DFT results

Ba5Ti4Ge(BO3)10 (space group C2/c) / r²SCAN+rVV10 / shear modulus 44 GPa / Young's modulus 116 GPa
InAu2YSe5 (space group P-1) / r²SCAN+rVV10 / formation energy -0.79 eV/atom
Mo2Cu2O5 (space group Pmm2) / r2SCAN / net magnetic moment 0.00 μB/atom
TaZnN2 (space group Pmmn) / r2SCAN / calculated band gap 0.00 eV
AlGa2ScO6 (space group R3) / r2SCAN / calculated least direct gap 4.89 eV
AlAu3O4 (space group Cmmm) / r2SCAN / net magnetic moment 0.00 μB/atom
AlPO4 (space group R3c) / HSE06 / calculated band gap 7.61 eV; vs experiment: AlPO4 (phase not stated): optical gap 8.1 eV
Ni2Zr5Th (space group P2_1/m) / r2SCAN / formation energy -0.20 eV/atom
Rb2FrAs (space group Fm-3m) / HSE06 / calculated least direct gap 1.04 eV
NiMgH2 (space group P4/mmm) / r2SCAN / mass that the first step gives off as H2 0.79 %
Mn4SiTe2 (space group I4/mmm) / r²SCAN+rVV10 / density 5.18 g/cm³ / energy above competing phases 119 meV/atom / cohesive energy 3.75 eV/atom
Mn2NbSi (space group Fm-3m), (110) surface / r²SCAN+rVV10 / surface energy 2.20 J/m2
In2SbTe5 (space group Cm) / r²SCAN+rVV10 / density 6.08 g/cm³ / energy above competing phases 33 meV/atom / cohesive energy 2.85 eV/atom / states at Fermi level 0.03 per eV per atom
Al2ZnSi2 (space group P2/c) / r2SCAN / density 3.34 g/cm³ / energy above competing phases 45 meV/atom / cohesive energy 3.55 eV/atom / states at Fermi level 0.21 per eV per atom
Al3NiMn4Ti2 (space group R-3m) / PBEsol (remark: the magnetic order is undecided) / net magnetic moment 0.49 μB/atom
Sr2LaSi (space group P21/c) / r2SCAN / volume 39.7 Å³/atom